- TiMo2NiGe8 in Pm: PBE calculated band gap 0.0 eV
- In2GaAlSe6 in Cm: HSE06@PBE calculated band gap 1.0 eV
- HfV5CN5 in P3m1, -3.6% biaxial strain in the (0001) plane: LDA calculated band gap 0.0 eV
- Al5P4As in I-4: PBE+D3(BJ) calculated band gap 1.5 eV
- Zr2CN in Fmmm: LDA (VWN) calculated band gap 0.0 eV
- CrMoO6 in P4/mmm, at 2.5 GPa: SCAN (remark: doubtful) calculated band gap 0.0 eV
- Bi4Se3Te3 in Pm, +0.5% biaxial strain in the (001) plane: PBE+D3 (remark: doubtful: the k-points may have missed a band edge, or a crossing of bands) calculated band gap 0.6 eV
- RbSr3AsSe2 in P4/mmm, -3% biaxial strain in the (001) plane: revPBE calculated band gap 0.0 eV
- indium scandium nitride (InSc5N6) in Cm: WC calculated band gap 1.0 eV
- indium gallium arsenide (InGa2As3) in P3m1, at 1.5 GPa: PBE calculated band gap 0.0 eV
- InB3O6 in C2, on the lattice of BiB3O6: HSE06 calculated band gap 3.5 eV
- zirconium disulfide, two-dimensional (2D) nanosheet, +0.75% uniaxial strain along a shortest lattice vector: r2SCAN calculated band gap 1.6 eV